monoclinic VTiGe2Si2 (C2, No. 5) (shear strain of +1.2% between the [010] and [100] directions) was studied in DFT-r2SCAN, where its density of electronic states g(E) within roughly 0.2 eV on either side of the Fermi level equals 0.340 states/eV per atom, its energy difference ΔE with respect to the unstrained lattice equals 0.715 meV atom⁻¹ and its shear stress component equals 1.352 GPa.
Within PBE+D3(BJ), monoclinic SnZrS2Se2 (Cm, No. 8) (+2.4% equibiaxial strain in (100), other strain components zero) (remark: doubtful) is found to have a density of electronic states g(E) within roughly 0.2 eV on either side of the Fermi level of 0.194 states/eV per atom.
A two-dimensional crystal of Ga2SeTe2 (keeping the Sc2SeTe2 lattice) was studied in DFT-r2SCAN, where its density of electronic states g(E) within roughly 0.2 eV on either side of the Fermi level equals 0.394 states/eV per atom.
rhombohedral HgGeO3 (R32, No. 155) ((0001) biaxial strain, ε = -2%) was studied in DFT-PBEsol (remark: doubtful), where its density of electronic states g(E) within roughly 0.2 eV on either side of the Fermi level equals 0.034 states/eV per atom.
Within DFT-r2SCAN, AlAg (R-3m) (on the lattice of AlCu) is found to have a density of electronic states g(E) within roughly 0.2 eV on either side of the Fermi level of 0.288 states/eV per atom and an average band velocity magnitude at EF of 8.643 10⁵ m/s.
gray antimony (Sb) ((0001) biaxial strain, ε = -1%) was studied in PBEsol+D3(BJ) (remark: doubtful), where its density of electronic states g(E) within roughly 0.2 eV on either side of the Fermi level equals 0.113 states/eV per atom.
Within DFT-PBE, orthorhombic CoFeB2 (Pmc2_1, No. 26) (+0.8% [001] uniaxial strain) is found to have a density of electronic states g(E) within roughly 0.2 eV on either side of the Fermi level of 0.545 states/eV per atom, a near-EF spin polarization of -60.07 %, a max. atomic spin moment ms of 1.158 μB, an energy difference ΔE with respect to the unstrained lattice of 0.340 meV atom⁻¹ and a uniaxial normal stress (compression negative) of 1.878 GPa.
Within DFT-PBE, monoclinic ZnAu7 (P2/m, No. 10) is found to have a density of electronic states g(E) within roughly 0.2 eV on either side of the Fermi level of 0.287 states/eV per atom.
Within optB88-vdW, In2NP (P-6m2) (remark: doubtful) is found to have a density of electronic states g(E) within roughly 0.2 eV on either side of the Fermi level of 0.263 states/eV per atom.
orthorhombic Rh2ReYSi2 (Cmmm, No. 65) was studied in DFT (LDA), where its density of electronic states g(E) within roughly 0.2 eV on either side of the Fermi level equals 0.697 states/eV per atom.
Within LDA (VWN), rock salt AgF is found to have a density of electronic states g(E) within roughly 0.2 eV on either side of the Fermi level of 0.649 states/eV per atom and an average band velocity magnitude at EF of 1.872 10⁵ m/s.
A two-dimensional crystal of SnZrSe4 (uniaxially strained in-plane by +1.2%, normal to a shortest lattice vector) was studied in DFT-PBE, where its density of electronic states g(E) within roughly 0.2 eV on either side of the Fermi level equals 0.203 states/eV per atom, its energy difference ΔE with respect to the unstrained lattice equals 0.706 meV atom⁻¹ and its 2D uniaxial stress σ (positive in tension) equals 0.447 N/m.
La3InO (Pm-3m) (on the lattice of Pr3InO) was studied in WC, where its density of electronic states g(E) within roughly 0.2 eV on either side of the Fermi level equals 0.587 states/eV per atom.
rhombohedral TaZrC2 (R-3m, No. 166) (shear strain of +4.5% between the [1-100] and [0001] directions) was studied in DFT (LDA), where its density of electronic states g(E) within roughly 0.2 eV on either side of the Fermi level equals 0.281 states/eV per atom, its average band velocity magnitude at EF equals 7.114 10⁵ m/s, its energy difference ΔE with respect to the unstrained lattice equals 18.50 meV atom⁻¹ and its shear stress component equals 11.26 GPa.
WTiSe2Te2 (P-6m2) was studied in rev-vdW-DF2, where its density of electronic states g(E) within roughly 0.2 eV on either side of the Fermi level equals 0.471 states/eV per atom.
Within DFT (LDA), tetragonal NbTaCN (P4/mmm, No. 123) ((001) biaxial strain, ε = +1.2%) is found to have a density of electronic states g(E) within roughly 0.2 eV on either side of the Fermi level of 0.411 states/eV per atom and an average band velocity magnitude at EF of 8.541 10⁵ m/s.